- monoclinic HfO2 [P21/c], Sr on Hf's site next to W on Hf's site, charge +1, spin 1/2, about C1 symmetry, nucleus: Hf with 7 O at 2.02 to 2.24 Å, 3.08 Å from the atom with the most spin: HSE (remark: this charge is never the stable one) N↑ − N↓ in the atom's Voronoi cell -0.005 electrons, d-orbital spin population in the atom's PAW sphere -0.004 electrons
- 4H-SiC, vanadium substituting for Si neighboring Ga substituting for Si, 4H polytype, charge -1, spin 1/2, on the hexagonal site of Si and the quasi-cubic site of Si, about Cs symmetry, nucleus: Si with 4 C at 1.85 to 1.90 Å, 3.11 Å from the atom with the most spin, mean of 2 alike: DD-PBE0 on HSE06 geometries N↑ − N↓ in the atom's Voronoi cell 0.009 electrons
- diamond cubic Si [Fd-3m], Au on Si's site next to In on Si's site, charge 0, spin 1, about C3v symmetry, nucleus: Au with 3 Si at 2.40 to 2.41 Å and 1 In at 2.75 Å, part of the defect and with the most spin: PBEsol on HSE06 geometries (remark: the ground state is unsure) N↑ − N↓ in the atom's Voronoi cell 0.249 electrons
- ordered Hf₀.₅Zr₀.₅O₂ [Pc, no. 7], H in an interstitial position neighboring La substituting for Zr, polar orthorhombic phase, Hf and Zr in alternate (001) planes, charge -1, spin 1/2, about C1 symmetry, nucleus: Hf with 7 O at 2.06 to 2.23 Å, 3.37 Å from the atom with the most spin: HSE (remark: this charge is never the stable one) N↑ − N↓ in the atom's Voronoi cell 0.021 electrons, local s-channel spin population (PAW-sphere projection) 0.001 electrons, d-orbital spin population in the atom's PAW sphere 0.021 electrons